Computed values

At the PBEsol level, CSi3O8 (R3m, No. 160) shows an average volume per atom of 15.2 Å³ per atom. According to LDA, ordered Sn0.5Ge0.25Si0.25 (Pmm2, No. 25) (+3% biaxial strain in the (001) plane) has an average volume per atom of 27.3 Å³ per atom. According to optB88-vdW, Cd3ZnS4 (Cm) (+2.4% uniaxial strain along [100]) has an average volume per atom of 24.8 Å³ per atom. According to rev-vdW-DF2, TaWS3Te (P3m1, No. 156) has an average volume per atom of 20.2 Å³ per atom. At the vdW-DF-cx level, CdHgSSe (P3m1, No. 156) shows an average volume per atom of 26.7 Å³ per atom. At the r2SCAN+rVV10 level, GeSiC2 (P-6m2) (+1.5% biaxial strain in the (0001) plane) shows an average volume per atom of 15.6 Å³ per atom. At the PET-OMat-S (machine-learned potential) level, ordered Cd0.75Zn0.25Te (P-43m, No. 215) shows an average volume per atom of 34.6 Å³ per atom. At the PBEsol level, GeSi2O6 (C2) (-2.4% biaxial strain in the (001) plane) shows an average volume per atom of 12.6 Å³ per atom. According to LDA, ordered W0.25Mo0.75N (P3m1, No. 156) (-1.6% biaxial strain in the (0001) plane) has an average volume per atom of 9.5 Å³ per atom. According to PET-OMat-S (machine-learned potential), Ge2SiN4 (Cc, No. 9) has an average volume per atom of 11.0 Å³ per atom. At the PBEsol level, ZrSi2O6 (C222, No. 21) shows an average volume per atom of 17.2 Å³ per atom. At the RPBE level, GaIn2Sb3 (P3m1, No. 156) shows an average volume per atom of 36.0 Å³ per atom.